Calculated properties

## In7Pd2Ca (space group I4/mmm, #139)
HSE06 results
density of states within about 0.2 eV of the Fermi level: 0.310 states/eV per atom

## SnNbHf (space group I4/mmm, #139), (001) surface, thickness t = 15.2 Å
PET-OMat-S (machine-learned potential) results
surface energy: 0.96 J/m2

## NiBa3O4 (space group R-3c, #167), Lu at the Ba position, 1/12 substitution
PBEsol results
substitution energy: -1.03 eV

## Bi2CsBr7 (space group P-1, #2), neutral Br vacancy (site 4 of 7), supercell size: 40 atoms
PBE0-1/3 results
calculated gap between filled and empty levels: 2.535 eV
net spin moment of the cell: 1 μB
largest spin moment on one atom: 0.325 μB

## Y2ScAs2 (space group P4/mbm), neutral As interstitial, 30-atom cell, from the pure elements
MACE-MPA-0 (machine-learned potential) results
formation energy: -1.06 eV

## SrNi2In2, (001) film, about 10 Å thick (on the ordered crystal's own axes)
PBEsol results
calculated band gap: 0.00 eV

## Al2CoTa (space group P4/mmm, #123), neutral Al vacancy, supercell size: 32 atoms
optB88-vdW results
density of states within about 0.4 eV of the Fermi level: 0.482 states/eV per atom

## Mo5Si3 (space group C2/c, #15), Cu at the Si position (next to 8 Mo and 2 Si), 1/12 substitution
HISS results
density of states within about 0.4 eV of the Fermi level: 0.412 states/eV per atom

## ZnIr2Zr (space group Fm-3m, #225), Au at the Ir position, 1/16 substitution
r²SCAN results
density of states within about 0.4 eV of the Fermi level: 0.314 states/eV per atom

## ordered In0.4Ga0.6As0.4Sb0.6 (space group Imm2, #44)
HSE06 results
calculated smallest direct gap: 0.311 eV
hole mass (harmonic mean over directions): 0.059 m_e

## Sc2AsPS8 (space group P1)
r2SCAN+D3(BJ) results
volume: 22.2 Å³/atom

## AlCrTiC (space group P-6m2, #187), (11-20) surface, thickness t = 5.8 Å
PBEsol+DMFT results
calculated band gap: 0.00 eV

## ZnSc2N (space group Cmcm, #63)
r2SCAN+D3(BJ) results
density of states within about 0.2 eV of the Fermi level: 0.433 states/eV per atom

## BiPt9Hf2 (space group P4/mmm, #123), neutral Pt vacancy (site 2 of 4), 24-atom supercell, referenced to the pure elements
OFR2 results
remark: doubtful: it includes the strain energy of another functional's geometry
formation energy: 2.13 eV

## SnCaGe3O9 (space group C2, #5)
r²SCAN results
electron effective mass: 0.36 m_e

## TaLaBa2O6 (space group R-3, #148), Pt at the Ta position, 1/4 substitution
LDA results
remark: doubtful: it includes the strain energy of another functional's geometry
substitution energy: 8.93 eV

## Al4In2P3As3 (space group P3m1, #156), Ge at the P position (site 3 of 3), 1/12 substitution
r²SCAN results
lattice constant a: 4.029 Å
lattice constant c: 20.06 Å
mean distance from the doped site to its 4 nearest neighbours: 2.489 Å
change in volume per atom: 0.480 %

## TaTe4I (space group P-1, #2), P at the Te position (site 3 of 4), dopant: P, 12.5%
HSE06+D3(BJ) results
calculated gap between filled and empty levels: 0.000 eV

## Sn4Mg2Sr (space group P-1, #2), neutral Mg vacancy, supercell size: 28 atoms
PBEsol results
density of states within about 0.4 eV of the Fermi level: 0.389 states/eV per atom

## AgIr2Mg6 (space group P-3m1, #164), (0001) surface, thickness t = 8.5 Å
optB86b-vdW results
remark: doubtful: it includes the strain energy of another functional's geometry
surface energy: 1.18 J/m2

## ZrMo2N3 (space group P63/mcm), B substituting for N, 16.7% B
HISS results
remark: doubtful: the cells may differ in a second way, such as a distortion that only some of them made, so their differences needn't come from the stated change
density of states within about 0.4 eV of the Fermi level: 0.114 states/eV per atom

## Fe3Sn (space group Pm-3m), (111) surface, 4.3 Å film
PBEsol+SOC results
surface energy: 1.44 J/m2

## SrZrO3 (space group C2/c), (001) surface, 8.3 Å film
PBEsol results
electron affinity: 2.29 eV

## Ca4MgTe5 (space group R-3m), (11-20) surface, 6.6 Å film
HSE06 results
calculated smallest direct gap: 1.588 eV

## Al8CoRu7 (space group Cmmm, #65), neutral antisite Co on the Ru sublattice (site 1 of 4), 32-atom supercell, referenced to the pure elements
SevenNet-0 (machine-learned potential) results
formation energy: 0.23 eV

## ZrHf5N6 (space group P-6, #174)
PET-OMat-S (machine-learned potential) results
shear modulus (Hill average): 112.0 GPa
Young's modulus (Hill average): 287.0 GPa
highest zone-centre vibration of the computed cell: 663.4 cm⁻¹
energy of mixing from ZrN and HfN in the P-62m structure: 9.167 meV/atom
Poisson's ratio (Hill average): 0.282
longitudinal speed of sound in a polycrystal: 5.662 km/s

## SnCdPSb (space group I212121, #24), In at the Sn position, 1/8 substitution
PBEsol results
substitution energy: 0.04 eV

## NiCo2Te6 (space group P-31m, #162)
LDA results
lowest optical phonon at the zone centre (negative if imaginary): 95.98 cm⁻¹

## Pt2MoSi3 (space group Pmc21, #26), In at the Si position (next to 1 Mo, 5 Pt and 2 Si), 1/12 substitution
r²SCAN results
substitution energy: 1.02 eV

## Cu3PS4 (space group I-42m, #121), Ge at the P position, 1/4 substitution
r²SCAN results
lattice constant a: 5.193 Å
lattice constant c: 10.30 Å
mean distance from the doped site to its 4 nearest neighbours: 2.233 Å
change in volume per atom: 1.341 %

## GaIn2Zr (space group P4/mmm, #123), Nb at the Zr position, 1/8 substitution
OFR2 results
density of states within about 0.4 eV of the Fermi level: 0.431 states/eV per atom

## Rh3IrMg4 (space group R-3m, #166), (10-10) surface, thickness t = 6.3 Å
BEEF-vdW results
calculated band gap: 0.00 eV